First-principles data

1. amorphous indium gallium zinc oxide with an atomic ratio of In:Ga:Zn = 3:1:1, O atom (neighbours In at 2.08 Å (which has 4 O), In at 2.26 Å (4 O), In at 2.26 Å (6 O); 2.29 Å from the defect) at an O vacancy (charge 0; the missing O was bonded to 4 In; nearest metals In at 1.8 Å, In at 1.9 Å, In at 2.3 Å, In at 2.8 Å and Zn at 3.8 Å): LAK with a full core hole on r2SCAN geometries (remark: such values missed their lab check; a learned potential made the glass; the structure isn't a minimum in HSE06; includes a lasting rearrangement of the glass) shift of the onset of the O K-edge absorption (relative to the same atom without the defect) -1.07 eV, shift of the centroid of the O K-edge absorption (relative to the same atom without the defect) -0.32 eV
2. amorphous indium gallium zinc oxide with an atomic ratio of In:Ga:Zn = 1:1:2, O atom (of a hydroxyl; neighbours Zn at 2.08 Å (which has 4 O), Zn at 2.11 Å (4 O), In at 2.13 Å (5 O); H at 0.988 Å; 0.99 Å from the defect) at interstitial H (charge +1; as a hydroxyl; nearest metals Zn at 2.4 Å, Zn at 2.6 Å, Ga at 2.6 Å, In at 2.8 Å and Ga at 2.8 Å): r2SCAN with a full core hole (remark: such values missed their lab check; a learned potential made the glass) shift of the onset of the O K-edge absorption (relative to the same atom without the defect) 2.42 eV, shift of the centroid of the O K-edge absorption (relative to the same atom without the defect) 0.88 eV
3. amorphous gallium zinc oxide with an atomic Ga:Zn ratio of 2:1, O atom (neighbours Ga at 1.90 Å (which has 4 O), Ga at 1.90 Å (4 O), Ga at 2.01 Å (5 O), Zn at 2.22 Å (5 O); 2.72 Å from the defect) at an O vacancy (charge +2; the missing O was bonded to 2 Ga and 1 Zn; nearest metals Zn at 2.4 Å, Ga at 2.5 Å, Ga at 2.8 Å, Ga at 2.9 Å and Zn at 3.3 Å): r2SCAN with a full core hole (remark: such values missed their lab check; a learned potential made the glass) shift of the onset of the O K-edge absorption (relative to the same atom without the defect) -0.08 eV, shift of the centroid of the O K-edge absorption (relative to the same atom without the defect) 0.12 eV
4. amorphous In-Ga-Zn oxide (In:Ga:Zn = 2:1:1), O atom (neighbours Ga at 1.82 Å (which has 4 O), In at 2.25 Å (6 O), In at 2.31 Å (6 O), In at 2.39 Å (6 O); 2.19 Å from the defect) at an O vacancy (charge +2; the missing O was bonded to 2 In and 1 Ga; nearest metals In at 2.0 Å, In at 2.3 Å, Ga at 2.5 Å, In at 3.1 Å and In at 3.4 Å): LAK with a full core hole on r2SCAN geometries (remark: such values missed their lab check; a learned potential made the glass; includes a lasting rearrangement of the glass) shift of the onset of the O K-edge absorption (relative to the same atom without the defect) -0.02 eV, shift of the centroid of the O K-edge absorption (relative to the same atom without the defect) -0.49 eV